We ran harmonic transition-state theory on r²SCAN+rVV10//rev-vdW-DF2 on the reaction Mo(N(CH3)2)2* + O* → Mo(CH3NCH2)(N(CH3)2)* + OH* on Mo(321) (remark: the same calculation in rev-vdW-DF2 missed its lab check on barriers) and found that its log10 of the forward rate constant in s⁻¹ at 200 °C, per site at unit coverages is 0.8, its log10 of the forward rate constant in s⁻¹ at 300 °C, per site at unit coverages is 2.8, its log10 of the forward rate constant in s⁻¹ at 400 °C, per site at unit coverages is 4.3 and its log10 of the reverse rate constant in s⁻¹ at 300 °C, per site at unit coverages is 1.6.

We ran harmonic transition-state theory on r²SCAN+rVV10//rev-vdW-DF2 on the H-transfer step from adsorbed CH3CHO to the Ru(0001) surface, CH3CHO* → CH2CHO* + H* (remark: the same calculation in rev-vdW-DF2 missed its lab check on barriers) and found that its log10 k_fwd (s⁻¹) at 200 °C is 12.8, its log10 k_fwd (s⁻¹) at 300 °C is 12.8, its log10 k_fwd (s⁻¹) at 400 °C is 12.9, its log10 of the reverse rate constant in s⁻¹ at 300 °C, per site at unit coverages is 6.5 and its log10 of the reactive sticking coefficient at 300 °C is 0.0.

When the reaction Rh(acac)(CO)2* → Rh(CH3C(O)CHC(CH2)O)(CO)2* + H* on Rh(111) precovered with 10.2 Si per nm² (1.57 nm² cell, acac: acetylacetonate) is calculated with harmonic transition-state theory on RPBE//rev-vdW-DF2 (remark: may be too fast, as any rise to the separated fragments isn't counted), the log10 k_fwd (s⁻¹) at 200 °C is 1.6, the log10 k_fwd (s⁻¹) at 300 °C is 3.5, the log10 k_fwd (s⁻¹) at 400 °C is 4.8 and the log10 of the reactive sticking coefficient at 300 °C is -0.7.